compound  symmetry  case  method  remark  result
Ta3V3Rh2  R32  -  r2SCAN+SOC  doubtful: it includes the strain energy of another functional's geometry  formation energy per atom -0.3 eV/atom
Ag3Zn3Ga2  C2/m  -  r²SCAN  -  atomic volume 16 Å3/atom
Mo3B2  P4/mbm  substitutional Mg on the Mo site (6-fold site), Mg doping level: 8.33%  GGA-PBEsol  -  electronic density of states near the Fermi level (within about 0.4 eV) 0.466 states/eV per atom
MgCdZn4O6  P3  neutral missing O atom (next to 1 Cd, 1 Mg and 2 Zn), 36 atoms per supercell  evGW0@r2SCAN  -  calculated max. energy gap near E_F 3.287 eV; calculated HOMO-LUMO gap 3.287 eV
Hf3S2SeTe3  Cm  substitutional Ta on the Hf site (next to 2 S, 1 Se and 3 Te), 1/9 substitution  r2SCAN+D3(BJ)  -  unit cell dimension a 14.93 angstrom; b lattice parameter 3.774 angstrom; c 9.107 angstrom; average bond length at the dopant site (6 nearest neighbors) 2.670 angstrom; volumetric strain based on volume per atom -1.749 %
FePd2Zn  P4/mmm  -  GGA-PBEsol  -  unit cell dimension a 2.768 angstrom; c 7.038 angstrom; mass density 10.29 g/cm^3; mean distance to the closest neighbouring atom 2.631 angstrom; shortest nearest-neighbor distance 2.631 angstrom
GeSi7  C2/m  neutral Si self-interstitial, 48 atoms per supercell  r²SCAN  -  calculated HOMO-LUMO gap 0.000 eV
YNi4Ga2Al  R-3m  (11-20)-oriented surface, film thickness 6.0 Å  r²SCAN  -  work function Φ 4.5 eV
TiNi9Si2  P4/mmm  neutral Ni vacancy (site 2 of 4), 48-atom cell, from the pure elements  GGA-PBEsol  -  energy of formation 1.7 eV
InPO4  I4_1/amd  neutral missing In atom, 36-atom host supercell, chemical potentials taken from the elemental phases  MACE-MPA-0+D3(BJ) (machine-learned potential)  -  energy of formation 9.5 eV
Mg6Zn2SeS5Te2  Fmm2  -  HSE  -  formation energy per atom -1.2 eV/atom
Sr3RhN3  P6_3/m  (0001)-oriented surface, film thickness 5.3 Å  HSE  doubtful  calculated min. direct gap 0.349 eV